formula, space group, system, functional, Hubbard parameter U of the frontier d bands in the constrained random-phase approximation [eV], U/W for the frontier d manifold in the constrained random-phase approximation, energy cost of moving an electron between two ions divided by the hopping broadening of its orbitals
AgTi₂O₅, Cmcm, bands: r2scan, constrained RPA (on r2SCAN's bands without spin), 1.8, 1.67, 1.38
VSi₂O₆, P1̄, bands: r2scan, constrained RPA (on r2SCAN's bands without spin), 3.4, 6.65, 5.34